Bi2Cu2InO4Se2 in I4/mmm, no. 139
functional: r2SCAN+rVV10
colour CIELAB (L*): 55
colour CIELAB (a*): -1
colour CIELAB (b*): -3
colour CIELAB (C*): 3

AuMgSrZn2 in Imm2, no. 44
functional: DFT (r2SCAN)
colour CIELAB (L*): 88
colour CIELAB (a*): 5
colour CIELAB (b*): 10
colour CIELAB (C*): 12

Y3MgRu2 in P4/mmm
functional: DFT (r2SCAN)
colour CIELAB (L*): 76
colour CIELAB (a*): 2
colour CIELAB (b*): 5
colour CIELAB (C*): 5

Rh3SiZn2 in Cmmm, no. 65
functional: DFT (r2SCAN)
colour CIELAB (L*): 76
colour CIELAB (a*): 0.00
colour CIELAB (b*): 1
colour CIELAB (C*): 1

AlBiPd6 in P4/mmm, no. 123
functional: DFT (r2SCAN)
colour CIELAB (L*): 85
colour CIELAB (a*): -1
colour CIELAB (b*): 1
colour CIELAB (C*): 2

ZrTaNi2 in Amm2
functional: DFT (r2SCAN)
colour CIELAB (L*): 77
colour CIELAB (a*): 0.00
colour CIELAB (b*): 0.00
colour CIELAB (C*): 0.00

BaMg2ZnSi in I4mm
functional: DFT (r2SCAN)
colour CIELAB (L*): 78
colour CIELAB (a*): 3
colour CIELAB (b*): 4
colour CIELAB (C*): 5

Ga2Si2Sr3 in Immm, no. 71
functional: DFT (r2SCAN)
colour CIELAB (L*): 71
colour CIELAB (a*): -2
colour CIELAB (b*): -2
colour CIELAB (C*): 3

gamma2-AuZn3
functional: DFT (r2SCAN)
colour CIELAB (L*): 86
colour CIELAB (a*): -1
colour CIELAB (b*): -3
colour CIELAB (C*): 3

As4HfRh6 in P-6m2, no. 187
functional: DFT (r2SCAN)
colour CIELAB (L*): 75
colour CIELAB (a*): 1
colour CIELAB (b*): 2
colour CIELAB (C*): 2

Cl8H2HfTl in C2/m, no. 12
functional: r2SCAN+rVV10
colour CIELAB (L*): 38
colour CIELAB (a*): -2
colour CIELAB (b*): -2
colour CIELAB (C*): 3

Pt4TaZr in C2/m, no. 12
functional: DFT (r2SCAN)
colour CIELAB (L*): 73
colour CIELAB (a*): 0.00
colour CIELAB (b*): -4
colour CIELAB (C*): 4

PPtSn in P2_1/c, no. 14
functional: DFT (r2SCAN)
colour CIELAB (L*): 76
colour CIELAB (a*): 0.00
colour CIELAB (b*): -2
colour CIELAB (C*): 2

CoCrGaRu in F-43m, no. 216
functional: DFT (r2SCAN)
colour CIELAB (L*): 81
colour CIELAB (a*): -2
colour CIELAB (b*): 3
colour CIELAB (C*): 4

Nb2PdS4Se2 in C2/m, no. 12
functional: r2SCAN+rVV10
colour CIELAB (L*): 66
colour CIELAB (a*): 1
colour CIELAB (b*): -2
colour CIELAB (C*): 3

Ba3Pd4Sn2 in C2/m, no. 12
functional: DFT (r2SCAN)
colour CIELAB (L*): 72
colour CIELAB (a*): 1
colour CIELAB (b*): 5
colour CIELAB (C*): 5

In2Pd8Ti in C2/m, no. 12
functional: DFT (r2SCAN)
colour CIELAB (L*): 85
colour CIELAB (a*): -1
colour CIELAB (b*): 4
colour CIELAB (C*): 4

Nb5Zn in P4/mmm
functional: DFT (r2SCAN)
colour CIELAB (L*): 83
colour CIELAB (a*): 0.00
colour CIELAB (b*): 5
colour CIELAB (C*): 5

AlCa2Rh4Si3 in P-4m2, no. 115
functional: DFT (r2SCAN)
colour CIELAB (L*): 80
colour CIELAB (a*): 4
colour CIELAB (b*): 6
colour CIELAB (C*): 8

CaPdSi in P2_13, no. 198
functional: DFT (r2SCAN)
colour CIELAB (L*): 78
colour CIELAB (a*): 0.00
colour CIELAB (b*): -2
colour CIELAB (C*): 2

AlGa7Zn4 in P-3m1, no. 164
functional: DFT (r2SCAN)
colour CIELAB (L*): 93
colour CIELAB (a*): -1
colour CIELAB (b*): -3
colour CIELAB (C*): 3

Sc3HfZr4N8 in R-3m
functional: DFT (r2SCAN)
colour CIELAB (L*): 91
colour CIELAB (a*): -15
colour CIELAB (b*): 79
colour CIELAB (C*): 80

HgSeSn in Cmme, no. 67
functional: r2SCAN+rVV10
colour CIELAB (L*): 80
colour CIELAB (a*): -2
colour CIELAB (b*): -2
colour CIELAB (C*): 3

Sr2Ag6Al3 in R-3c
functional: DFT (r2SCAN)
colour CIELAB (L*): 83
colour CIELAB (a*): -2
colour CIELAB (b*): 10
colour CIELAB (C*): 10

BaMgO6SrTa in F-43m, no. 216
functional: DFT (r2SCAN)
colour CIELAB (L*): 30
colour CIELAB (a*): -3
colour CIELAB (b*): -10
colour CIELAB (C*): 10

InSb3Te4Y8 in R-3m, no. 166
functional: r2SCAN+rVV10
colour CIELAB (L*): 64
colour CIELAB (a*): -4
colour CIELAB (b*): -1
colour CIELAB (C*): 4

La4NO3 in Pm-3m, no. 221
functional: DFT (r2SCAN)
colour CIELAB (L*): 73
colour CIELAB (a*): 13
colour CIELAB (b*): 55
colour CIELAB (C*): 56

AlZr in P4/mmm, no. 123
functional: DFT (r2SCAN)
colour CIELAB (L*): 75
colour CIELAB (a*): 2
colour CIELAB (b*): 1
colour CIELAB (C*): 2

CoGe4La2Pd3 in P4mm, no. 99
functional: DFT (r2SCAN)
colour CIELAB (L*): 72
colour CIELAB (a*): 3
colour CIELAB (b*): 2
colour CIELAB (C*): 3

AsRhSc in Pnma, no. 62
functional: DFT (r2SCAN)
colour CIELAB (L*): 73
colour CIELAB (a*): 1
colour CIELAB (b*): -3
colour CIELAB (C*): 3

AlFe3Ni4 in I4/mmm, no. 139
functional: DFT (r2SCAN)
colour CIELAB (L*): 82
colour CIELAB (a*): -1
colour CIELAB (b*): -1
colour CIELAB (C*): 1

Ga7InSr2 in P-4m2, no. 115
functional: DFT (r2SCAN)
colour CIELAB (L*): 81
colour CIELAB (a*): 2
colour CIELAB (b*): -4
colour CIELAB (C*): 4